First-principles data

| compound | symmetry | system | method | remark | theoretical band gap [eV] | lab value |
|---|---|---|---|---|---|---|
| triclinic LaO2 | #2 | (100) facet, 8.8 Å film | rMS-RPBEl | - | 0.0 | - |
| orthorhombic WMoSSe3 | #26 | ultrathin sheet, 2 layers | HSE12+SOC | - | 1.8 | - |
| tetragonal Li2AgAsS4 | #121 | (100) facet, 11.1 Å film | PBEsol | - | 1.2 | - |
| monoclinic Bi3AsS3 | #11 | (010) facet, 6.2 Å film | HISS | - | 0.4 | - |
| CsLi2BiBr6 | R-3 | (11-20) surface, 10.4 Å film | HISS | - | 4.1 | - |
| orange mercury(II) iodide | #141 | ultrathin sheet, 1 layer | HISS | - | 3.3 | bulk HgI2 (red tetragonal, P42/nmc): band gap = 2.1 eV (300 K) |
| monoclinic Ga2AlAs3 | #9 | (010) facet, 3.5 Å film | HSE06 | - | 2.8 | - |
| ZrS | P4/nmm | (100) surface, 8.9 Å film | MS1 | - | 0.0 | bulk ZrS (NaCl type, Fm-3m): band gap = 0 eV (a metal, no gap) |
| orthorhombic Pt3Sb2 | #72 | (110) facet, 11.1 Å film | HSE06 | - | 0.0 | - |
| tetragonal Ni3Sb | #139 | (100) facet, 3.7 Å film | HSE06 | - | 0.0 | - |
| monoclinic BaAgBiSe3 | #11 | (010) facet, 4.3 Å film | HSE06 | - | 2.4 | - |
| cubic barium disilicide | #212 | (001) facet, 5.0 Å film | sX-LDA | - | 0.0 | bulk BaSi2 (phase not stated): band gap = 1.3 eV (indirect, approximate) |
| trigonal KCdBiCl6 | #149 | (11-20) facet, 3.5 Å film | HSE12s | - | 3.9 | - |
| orthorhombic Sr4Au6AlGa | #42 | - | HSE06 | - | 0.0 | - |
| cubic Zr2Ir6B | #225 | (111) facet, 13.9 Å film | HSEsol | - | 0.0 | - |
| trigonal La2SnI2 | #164 | ultrathin sheet, 3 layers | HSEsol | - | 0.5 | - |
| tetragonal SrMoNiP2 | #119 | (100) facet, 7.8 Å film | BLYP | - | 0.0 | - |
| hexagonal ZrTiGe | #189 | - | HLE17 | - | 0.0 | - |
| rhombohedral NaInSe2 | #166 | (11-20) facet, 4.0 Å film | PBE0@PBE | - | 3.7 | - |
| triclinic Cu2Mo2O7 | #2 | - | PBEsol | - | 0.5 | - |
| hexagonal SrCuGe | #187 | (11-20) facet, 12.5 Å film | HSE06 | - | 0.0 | - |
| rhombohedral Mg4RhAu2Ag | #166 | (11-20) facet, 11.3 Å film | HSE06 | - | 0.0 | - |
| CsRbCd2As2 | P4mm | - | PBEsol+D3(BJ) | doubtful: the gap is so narrow that the bands may be crossed or inverted | 0.1 | - |
| Ti3Se | I-4 | - | PBEsol | - | 0.0 | - |
| RbO4Br | Pnma | (100) surface, 9.4 Å film | N12-SX | - | 5.8 | - |
| tetragonal In5PAs2Sb2 | #119 | (100) facet, 4.4 Å film | LDA | - | 0.8 | - |
| hexagonal TaWC2 | #187 | - | HSE06 | - | 0.0 | - |
| hexagonal Hf6CuAs2 | #189 | - | HSE06 | - | 0.0 | - |
| rhombohedral CoRh2SeS3 | #166 | - | HSE03 | - | 0.0 | - |
| rhombohedral La2Pd6Al | #166 | (0001) facet, 17.4 Å film | r²SCAN | - | 0.0 | - |
| Hf5TaC6 | - | (010) thin film, about 15 Å thick ({110} on the underlying cubic axes) | HISS | - | 0.0 | - |
| KGeTe3 | P-1 | (001) surface, 19.6 Å film | LDA | - | 0.2 | - |